First-principles data

DFT-PBEsol run on BiAsTe₃ (P2₁/m) (remark: doubtful) finished: average ε∞ = 30.76, mean phonon thermal conductivity κph at a temperature of 300 K = 0.826 W/(m K), average lattice thermal conductivity of the isotopically pure crystal at room temperature = 0.827 W/(m K), static refractive index n(0) averaged over directions = 5.546
DFT (r2SCAN) run on Rb2I2BrCl3 (R3m) finished: average ε∞ = 3.272, static refractive index n(0) averaged over directions = 1.809, double refraction (ne − no) = 0.515
DFT-PBEsol run on MgYNS (P4/mmm) (remark: doubtful: two programs disagree under PBEsol) finished: average ε∞ = 8.725, static refractive index n(0) averaged over directions = 2.954
DFT-PBEsol run on TlTaF6 (Fm-3m) finished: average ε∞ = 1.996, static refractive index n(0) averaged over directions = 1.413, double refraction (ne − no) = 0.000
EV93 run on Ag₂ZnCl₄ (I-42m) finished: average ε∞ = 3.030, static refractive index n(0) averaged over directions = 1.741, double refraction (ne − no) = -0.015
EV93 run on BaSrCaMoO₆ (F-43m) finished: average ε∞ = 4.526, static refractive index n(0) averaged over directions = 2.127, double refraction (ne − no) = 0.000
DFT-PBEsol run on ordered Sc₀.₅Al₀.₅N (I4₁/amd) (remark: doubtful) finished: average ε∞ = 8.049, static refractive index n(0) averaged over directions = 2.837
r²SCAN+D3(BJ)-ATM run on Fr₃OBr (P6₃/mmc) finished: average ε∞ = 3.362, static refractive index n(0) averaged over directions = 1.834
DFT (r2SCAN) run on Mg₂SnGeAs₂P₂ (C2) finished: average ε∞ = 9.040, static refractive index n(0) averaged over directions = 3.007
DFT-PBEsol run on AgGaSnO₄ (I-4) (remark: doubtful) finished: average ε∞ = 4.668, static refractive index n(0) averaged over directions = 2.161
DFT (r2SCAN) run on BaSrPb₄Te₆ (C2/m), uniaxial strain ∥ [010]: -3.6%, transverse dimensions constant finished: average ε∞ = 13.08, static refractive index n(0) averaged over directions = 3.617
DFT (LDA) run on YSeF (yttrium fluoroselenide) (P4/nmm) (remark: doubtful) finished: average ε∞ = 7.411, static refractive index n(0) averaged over directions = 2.722
DFT-PBEsol run on CdAsO₂Cl (P2₁/m) finished: average ε∞ = 4.561, static refractive index n(0) averaged over directions = 2.136
DFT-PBEsol run on LiCaP (P-62m) (remark: doubtful) finished: average ε∞ = 8.514, static refractive index n(0) averaged over directions = 2.918
DFT (r2SCAN) run on Rb₄BeAs₂ (R-3m), cell parameters taken from Cs₄BeAs₂ (remark: doubtful) finished: average ε∞ = 4.272, static refractive index n(0) averaged over directions = 2.067
DFT (r2SCAN) run on FrCs₃Pt₂H₄ (Amm2) finished: average ε∞ = 4.510, static refractive index n(0) averaged over directions = 2.124